{"compound": "RuTaO4", "space_group": "Cmmm, No. 65", "method": "r²SCAN", "elastic shear modulus [GPa]": 85, "Young's modulus [GPa]": 229}
{"compound": "ZrGaGe (010) surface", "space_group": "Cmcm, No. 63", "method": "r²SCAN", "surface energy σ [J/m²]": 1.1}
{"compound": "Ba8HgNi7F32", "space_group": "P1, No. 1", "method": "r2SCAN+U", "density [g/cc]": 5.35, "energy above the lowest-energy combination of other phases [meV atom⁻¹]": 14}
{"compound": "CuMgO2", "space_group": "C2/m, No. 12", "method": "r2SCAN+rVV10", "calculated energy band gap [eV]": 1.4}
{"compound": "Sb2AsS2 (20-1) surface", "space_group": "C2/m, No. 12", "system": "slab: large", "method": "the study of adsorption in HSE06 (starting from r2SCAN+rVV10's structures)", "N2 adsorption energy (HSE06) [eV]": -0.05}
{"compound": "Mn3Pd7 (010) surface", "space_group": "C2/m, No. 12", "method": "r²SCAN", "electron work function [eV]": 4.6}
{"compound": "3C-SiC", "space_group": "F-43m, No. 216", "method": "r2SCANh", "net spin moment [μB/atom]": 0.0}
{"compound": "Hf3Sn", "space_group": "Cmcm", "system": "(001) surface", "method": "r2SCAN+rVV10", "surface energy σ [J/m²]": 1.8}
{"compound": "LaNi4Si", "space_group": "Cmmm, No. 65", "system": "Cl interstitial defect (Cl_i)", "method": "r²SCAN", "binding energy E_b of one inserted Cl atom [eV]": -1.76, "relaxation volume Ω_rel of an interstitial chlorine atom [Å^3]": 13.9, "change in total magnetic moment of the cell on adding one Cl atom [μ_B]": 0.00}
{"compound": "Ti2Al (110) surface", "space_group": "I4/mcm, No. 140", "method": "r²SCAN", "surface energy σ [J/m²]": 1.7}
{"compound": "Hf3NbFe8", "space_group": "P3m1, No. 156", "method": "r²SCAN", "elastic shear modulus [GPa]": 93, "Young's modulus [GPa]": 232}
{"compound": "Ag16Zn8ZrSi7O32", "space_group": "P1", "method": "r2SCANh", "ΔE_f [eV atom⁻¹]": -1.6}
{"compound": "AgTe2", "space_group": "C2/m, No. 12", "method": "r2SCAN+rVV10", "elastic shear modulus [GPa]": 16, "Young's modulus [GPa]": 44}
{"compound": "orthorhombic ZnGeN2 (320) surface", "method": "r2SCAN+rVV10", "remark": "may be polar", "surface energy σ [J/m²]": 2.2}
{"compound": "Hf2TiN (0001) surface", "space_group": "P6_3/mmc, No. 194", "method": "r²SCAN", "r2SCAN molecular adsorption energy of H2O [eV]": -0.88}
{"compound": "LaBr2F", "space_group": "P63/mmc", "method": "r²SCAN", "density [g/cc]": 4.69, "energy above the lowest-energy combination of other phases [meV atom⁻¹]": -6, "cohesion energy [eV atom⁻¹]": 4.92}
{"compound": "ScAsTe (101) surface", "space_group": "Pnma, No. 62", "method": "r²SCAN", "VBM depth below vacuum [eV]": 4.4}
{"compound": "Sr4Sn4O11", "space_group": "P1", "method": "G0W0 with the Bethe-Salpeter equation (from r2SCAN)", "remark": "estimated for the indirect exciton, with the direct one at 2.20 eV", "calculated optical gap E_opt from G_0W_0 plus the Bethe-Salpeter equation [eV]": 2.07}
{"compound": "half-Heusler GdNiBi", "method": "r²SCAN", "density [g/cc]": 10.32, "energy above the lowest-energy combination of other phases [meV atom⁻¹]": 4, "cohesion energy [eV atom⁻¹]": 4.37}
{"compound": "ZrTi2Ga5", "space_group": "P4/mbm, No. 127", "method": "r2SCAN+rVV10", "density [g/cc]": 6.88, "energy above the lowest-energy combination of other phases [meV atom⁻¹]": 25, "cohesion energy [eV atom⁻¹]": 4.42, "density of states at the Fermi level [per eV per atom]": 0.44}
{"compound": "Mg31PdGe16", "space_group": "I-43m, No. 217", "method": "B3LYP", "ΔE_f [eV atom⁻¹]": -0.4}
{"compound": "V6Fe7 (10-14) surface", "space_group": "R-3m, No. 166", "method": "r²SCAN", "electron work function [eV]": 4.1}
{"compound": "Sc7Si2Te2", "space_group": "Imm2, No. 44", "method": "r²SCAN", "cell volume per atom [Å³/atom]": 22}
{"compound": "Zr2GeN", "space_group": "P6_3/mmc, No. 194", "system": "Cu at infinite dilution", "method": "r²SCAN", "solution energy of Cu [eV]": 0.82, "copper solution energy E_sol at saturation [eV]": 0.98, "V(cell with one Cu solute) − V(pristine cell) [Å^3]": -1.6, "solution enthalpy difference (at saturation minus from the element) [eV]": 0.16}
{"compound": "Ag2MgGeO4", "space_group": "Pc, No. 7", "method": "HSE06", "cell volume per atom [Å³/atom]": 14}
{"compound": "TaRu3", "space_group": "Pm-3m, No. 221", "method": "r²SCAN", "ΔE_f [eV atom⁻¹]": -0.2}
{"compound": "Ca2Pd7ZnP3 (105) surface", "space_group": "I-4m2, No. 119", "method": "r²SCAN", "surface energy σ [J/m²]": 1.2}
{"compound": "Mg2HgSe3", "space_group": "Cc, No. 9", "method": "r²SCAN", "calculated minimum direct band gap [eV]": 1.73}
{"compound": "Pr7InNb8O32", "space_group": "C2", "method": "r²SCAN", "cell volume per atom [Å³/atom]": 13}
{"compound": "Li8In3 (01-18) surface", "space_group": "R-3m, No. 166", "method": "r²SCAN", "electron work function [eV]": 3.5}
{"compound": "HfW2N (001) surface", "space_group": "P4/nmm, No. 129", "method": "r²SCAN", "surface energy σ [J/m²]": 1.5}
{"compound": "Cr3Al", "space_group": "P4/mmm", "method": "r²SCAN", "bulk modulus B [GPa]": 119}